DFT results

## Ir(111)-(2×2) with 0.25 ML of O in fcc sites, C atom (bonded to H, C and 2 Co, and to Ir of the surface) of intact adsorbed dicobalt hexacarbonyl tert-butylacetylene, adsorbate coverage of 0.98 per nm²
RPBE ΔSCF on r2SCAN+rVV10 geometries results
remark: not checked against measurements; at best metastable, as a reacted form is lower
core-level C 1s binding-energy shift (relative to C bonded to H, C and 2 Co in gaseous CCTBA, after adding the adsorbate-free surface's work function): -0.25 eV

## diamond cubic Si [Fd-3m, cubic], Cl_i-C_Si, charge +1, C1 symmetry, atom: the defect's Cl, with 2 Si as neighbours
r2SCAN results
on-site IFC along the stiffest principal axis (rest of the lattice fixed): 21.0 eV/Å²
on-site force constant along the intermediate principal axis (all other atoms fixed): 6.25 eV/Å²
lowest eigenvalue of the single-atom Hessian (all other atoms frozen): 0.97 eV/Å²

## 4H-SiC [P63mc], N on C's site next to interstitial O, 4H polytype, charge 0, spin 1/2, on the quasi-cubic site of C, about Cs symmetry, nucleus: O with 1 C at 1.41 Å and 2 Si at 1.62 to 2.07 Å, part of the defect, 1.62 Å from the atom with the most spin
HSE06 results
remark: this charge is never the stable one
¹⁷O A_iso: -15.9 MHz
anisotropic ¹⁷O hyperfine coupling constant b (A∥ = a + 2b): -0.23 MHz
nuclear quadrupole coupling constant of ¹⁷O: -8.82 MHz
nuclear quadrupole coupling asymmetry η: 0.38
Voronoi spin population of the atom: 0.006 electrons
atomic s spin population ρs (PAW sphere): 0.002 electrons

## SrTiO3 perovskite (2 Er_Ti + 1 O vacancy per 4 f.u.), minimum-energy configuration among those sampled, fully optimized, Pm symmetry, a ≤ b ≤ c in pseudocubic notation, monodomain, clamped-cell response at 0 K
PBEsol results
remark: the same calculation in r2SCAN+rVV10 missed its lab check; omits the quantum motion that keeps real SrTiO3 non-polar
average static dielectric constant: 22.2
a-axis static dielectric constant: 25.9
static permittivity εb: 23.1
static permittivity εc: 17.5

## Cu (111), bare, full inhibitor layer of methanethiol (bound by MeSH → CH3S* + ½ H2), 1.48 nm² supercell, coverage of 6.1 molecules/nm²
r2SCAN+rVV10 results
average S-Cu bond length to the surface: 2.31 Å
average total Bader charge of the largest chemisorbed fragment of a molecule: -0.40 e
shift in the slab cell's dipole moment on inhibitor coverage, relative to the uninhibited surface (positive end towards vacuum counted as positive): 1.31 e Å

## reaction MoH2(EtCp)2(g) + 14 H2O(g) → Mo(s) + 14 CO(g) + 24 H2(g)
r2SCAN+rVV10//rev-vdW-DF2 results
remark: this method missed its lab check, putting depositions too far uphill
reaction energy without zero-point or thermal corrections: 27.30 eV
ΔrG at 200 °C, pi = 1 bar for every gas: 7.77 eV
ΔrG at 300 °C, pi = 1 bar for every gas: 4.75 eV
ΔrG at 400 °C, pi = 1 bar for every gas: 1.68 eV

## gaseous MoOClBr⁻, doublet, anion of: bromochlorooxomolybdenum
ωB97M-V//ωB97X-D3(BJ) results
electronic energy of the quartet relative to the doublet: 0.29 eV

## monoclinic (P21/c) HfO2 with Zr on 50% of the cation sites, with the dopants filling adjacent cation planes in turn, normal to the polar phase's c axis, stress-free, Hf16Zr16O64 cell
PBEsol results
direction-averaged clamped-strain static permittivity: 19.4
minimum principal static dielectric constant (clamped, constant strain): 15.9
intermediate principal component of the static permittivity tensor (clamped): 20.1
largest principal static relative permittivity ε^S: 22.2

## gas-phase reaction Zr(N(CH3)2)4 → Zr(N(CH3)2)3(CH3N) + CH3
r2SCAN+rVV10//PBE0-D3(BJ) results
remark: not checked against measurements
ΔH_rxn at 298 K: 305.4 kJ mol⁻¹

## an isolated pair of neutral Mg and Co atoms, lowest electronic state found, relative to the separate atoms
scalar-relativistic MP2 results
remark: not checked against measurements
interatomic potential at 0.15 Å: 10957.3 eV
interatomic potential at 0.2 Å: 6249.5 eV
interatomic potential at 0.25 Å: 3967.8 eV
interatomic potential at 0.3 Å: 2644.4 eV
interatomic potential at 0.35 Å: 1776.0 eV
interatomic potential at 0.4 Å: 1228.1 eV

## a free-standing (101) film of 8 cation layers cut from polar orthorhombic (Pca21) HfO2, polar axis c, with 1 × (OH⁻ added on the positive face and H⁺ added on the negative face) per 36 Å² cell
r2SCAN+rVV10 results
remark: not checked against measurements
interlayer spacing between cation layers 7 and 8 (numbered from the positively polarized surface): 1.615 Å

## beta-Ga2O3 [C2/m, monoclinic], point defect Ir_Ga, 4i site, CN = 6 (O), d_avg = 2.00 Å, each μ equal to that of the pure element
HSE06 results
remark: a hybrid suits this metal reservoir poorly; not checked against measurements
defect formation energy at mid-gap: 3.28 eV
lowest-formation-energy charge state at midgap: 1 e
E_form at the VBM (q = +2): 0.11 eV
E_form at the VBM (q = +1): 1.17 eV
E_form at the VBM (q = 0): 3.49 eV

## amorphous InZnO_x (In/Zn = 1/1), Zn atom (bonded to 4 O at 1.89 to 2.04 Å) (the lower in coupling of 2 such), pristine structure from quench run 1
HSE06 on r2SCAN geometries results
remark: such values missed their lab check; a learned potential made the glass
⁶⁷Zn NMR quadrupolar coupling parameter C_Q: -24.6 MHz

## F_O in amorphous In-Ga-Zn-O (In:Ga:Zn = 5:1:6), O site, first-shell In at 1.99, 2.19, 2.20 and 2.24 Å in the undefected cell
HSE06 results
remark: a learned potential made the glass; not checked against measurements; one site in one model
(+/-) charge transition level below the CBM: -0.52 eV

## CSL Σ3 asymmetric tilt grain boundary (77-5)/(-1 -1 11), common axis [1-10], in fcc silver
r2SCAN results
remark: this method missed its lab check; may depend on the cell's size
γGB: 0.372 J/m2
volume expansion per unit grain boundary area: 0.20 Å

## amorphous mixed oxide of indium, gallium and zinc in the atomic proportions 2:2:1, O atom (bonded to 1 In and 2 Ga; 2.79 Å from the defect) at interstitial H (charge +1; as a hydroxyl; nearest metals In at 2.3 Å, Ga at 2.6 Å, In at 2.6 Å, In at 2.7 Å and Ga at 2.9 Å)
HSE06 on r2SCAN geometries results
remark: such values missed their lab check; a learned potential made the glass
¹⁷O quadrupole coupling constant (C_Q): 5.41 MHz

## bare (0001)-oriented cobalt surface, surface Co atom (bonded to 9 Co, and to S of the adsorbate; 0.1 Å above the adsorbate-free surface's top heavy atom; one of 3 alike) beside reacted EtSH (split into C2H5S (on Co) and H (on Co)), adsorbate coverage of 1.19 per nm²
PBEsol ΔSCF on r2SCAN+rVV10 geometries results
remark: its lab check passed, but had no case like this; other products may be lower; about the mean of a spin-split line
Co 2p3/2 binding energy shift relative to the substrate peak: -0.12 eV

## ZnGaInO4 [P2/m, monoclinic], V_Zn-V_O, Ga and Zn ordered in rows, charge +1, spin 1/2, on the O site with 2 Ga and 2 Zn at a mean 1.99 Å, about C1 symmetry, nucleus: In with 6 O at 2.13 to 2.21 Å, 2.21 Å from the atom with the most spin
DD-PBE0 on HSE06 geometries results
¹¹⁵In nuclear quadrupole coupling constant: 149 MHz
Voronoi spin population of the atom: -0.006 electrons

## a free-standing (011) film of 8 cation layers cut from polar orthorhombic (Pca21) ZrO2, polar axis c, with 1 NH3 taken up on each face per 38 Å² cell
r2SCAN+rVV10 results
remark: the same calculation in HSE06 missed its lab check; it may have no barrier to the lower form; sensitive to the arrangement of H; only metastable; the k-mesh can miss a band edge
IE from the bulk valence band edge (P⁺ face): 5.58 eV
depth of the bulk valence band maximum below the vacuum level of the negative polar face: 7.52 eV

## amorphous Ga-Zn oxide (Ga:Zn = 5:1), Zn atom (bonded to 4 O; 3.14 Å from the defect) at an O vacancy holding two H (charge +2; as one H on metal and a hydroxyl; the missing O was bonded to 3 Ga; nearest metals Ga at 1.8 Å, Ga at 1.9 Å, Ga at 2.2 Å, Ga at 3.4 Å and Ga at 3.7 Å)
LAK on r2SCAN geometries results
remark: such values missed their lab check; a learned potential made the glass
⁶⁷Zn NMR quadrupolar coupling parameter C_Q: 22.5 MHz

## C2H4_ad → CH2CH_ad + H_ad on PtSi (011) (Si-terminated, axes b < a < c)
optB88-vdW//rev-vdW-DF2 results
remark: the same calculation in rev-vdW-DF2 missed its lab check
activation barrier relative to the adsorbed reactant: 1.72 eV
transition-state energy relative to the gas-phase reactant: -0.05 eV

## PtLaSi2 [Cmcm, orthorhombic], r²SCAN meta-GGA geometry, axes labelled b, a, c from longest to shortest
PBEsol results
ρ₀λ product along a (constant mean free path approximation): 13.7 ×10⁻¹⁶ Ω m²
ρ₀λ product along b (constant mean free path approximation): 29.5 ×10⁻¹⁶ Ω m²
resistivity–mean free path product for transport along c, constant-λ approximation: 14.0 ×10⁻¹⁶ Ω m²
ρλ product (constant mean free path, from the direction-averaged conductivity): 16.8 ×10⁻¹⁶ Ω m²

## Si–O bond scission by the F⁻ ion in water for the SiH3–OSiH3 cluster model of hydrogen silsesquioxane (HSQ), 3 extra explicit H2O, [etchant] = 1 M, associative pathway
PBE0-D3(BJ)/SMD//B3LYP-D4 results
remark: this method missed its lab check; no saddle was found, so a constrained structure stands in for it
activation free energy from the separated reactants to the first transition state (Si–F bond formation) at 25 °C: 56.8 kJ mol⁻¹
Gibbs free energy of TS2 (Si–O bond cleavage) relative to the separated reactants at 25 °C: 66.7 kJ mol⁻¹

## N absorbed interstitially just beneath the IrAl(110) surface with Al/Ir termination, 2.0 nitrogen atoms per nm², in the most stable of the sites lying up to 2.15 Å under the surface
rev-vdW-DF2 results
vibrational wavenumber of N in the frozen host (lowest of its three modes): 383 1/cm
N local vibrational mode (LVM) frequency, middle of three, host frozen: 452 1/cm
N vibrational frequency (highest of three modes, frozen lattice): 614 1/cm

## Hf2Si2O5N2 in non-crystalline form, reaction Hf-O + H2O → Hf-OH + H-O of one molecule with one Hf-O bond, at one 2.36 Å bond picked as typical, with the attacked Hf bonded to 6 O and 1 N, and the leaving O to 3 Hf at angles of 91° and 124° to the bond, in the product
r2SCAN+rVV10 results
remark: a learned potential made the glass; other bonds change too
Bader charge on Hf at the site of attack: 2.59 e
QTAIM charge of the leaving O atom: -1.27 e
AIM charge on the oxygen atom from the reactant molecule: -1.32 e
Bader charge on the transferred H atom: 0.62 e

## ScAl3 [Pm-3m, cubic], vacancy-mediated germanium diffusion, substitutional on the Al site, paired with V_Al
r2SCAN results
remark: not checked against measurements; activation energies built on it missed their lab check
migration barrier in all three dimensions: 1.21 eV
peak energy of the highest impurity–vacancy exchange step, measured from the most strongly bound impurity–vacancy pair: 0.95 eV

## N in place of O at the 180° domain wall on (010) in polar orthorhombic (Pca21) ZrO2, with the tetragonal pattern reversed and the polar layers in register, which is locally Pbca, charge -1, defect at (0.25, 0.25, 0.25) of the non-polar parent's cell, 4-fold O site, one defect per 54 Å² of wall, wall moving with oxygen crossing the cation plane
r2SCAN on r2SCAN+rVV10 geometries results
remark: not checked against measurements
energy barrier for moving the defect-free domain wall over the same wall area: 0.688 eV

## alpha-Al2O3 [R-3c, rhombohedral], N_O-N_O, charge +2, spin 1, about C1 symmetry, nucleus: O with 4 Al at 1.85 to 2.01 Å, 3.24 Å from the atom with the most spin
HSE06 results
¹⁷O HFC principal value Aii (lowest in magnitude): -3.01 MHz
intermediate-magnitude principal value of the ¹⁷O hyperfine tensor: -3.09 MHz
oxygen-17 hyperfine interaction tensor eigenvalue farthest from zero: -10.5 MHz
core-polarization contribution to the ¹⁷O isotropic hyperfine coupling constant: 1.78 MHz

## loss of one H atom from adsorbed CH3CH(C)CH3 to the Al/Ni-terminated NiAl(110) surface, leaving CH3C(C)CH3* and H*
rev-vdW-DF2 results
carbon-hydrogen distance in the activated complex (bond being broken): 1.68 Å
magnitude of the TS imaginary frequency with the slab atoms held fixed: 839 1/cm
net Bader charge of the adsorbate at the transition state: -1.32 e
ZPE correction to Ea,fwd: -0.17 eV

## gas-phase reaction Ga(acac) → Ga + acac, acac: acetylacetonato
ωB97M-V//PBE0-D3(BJ) results
remark: not checked against measurements
DH_298 (bond dissociation enthalpy): 415.2 kJ mol⁻¹
Gibbs free energy change of the reaction at 298 K and 1 bar: 372 kJ mol⁻¹
Gibbs free energy change of the reaction at 500 K and 1 bar: 342 kJ mol⁻¹
Gibbs free energy change of the reaction at 700 K and 1 bar: 312 kJ mol⁻¹

## fluorosilicate glass (SiOF) with 7 atomic percent fluorine (model composition Si36F8O68), one Kr atom, one amorphous cell, at its Si11O11 ring bottleneck, nearest atom 2.11 Å from the center in the gas-free matrix, minimum penetrant–matrix distance Kr–O 2.88 Å
rev-vdW-DF2 on r2SCAN+rVV10 geometries results
remark: not checked against measurements; the glass is a bond-switching model
permeation barrier (highest point on the lowest-barrier path through the glass, relative to the free gas): 1.01 eV
Ea for diffusion (highest transition state on the easiest route through the glass vs. the most stable site): 1.25 eV

## (101) surface of α-cristobalite SiO2 with 4.9 Q³ silanols/nm², band of the Si-O stretch of OH bonded to Si (mixed with the bend of OH bonded to Si; motion of the slab's own bonds; 4 modes per cell) at the reacting site before the step O-H* + Hf(MeCp)2Me(OMe) → O-Hf(MeCp)2(OMe)* + CH4, cell area 1.6 nm²
r2SCAN+rVV10 results
remark: such values missed their lab check in r2SCAN+rVV10
intensity-weighted ⟨ν̃_harm⟩: 915 1/cm
harmonic frequency of the deuterated isotopologue (D replacing H): 868 1/cm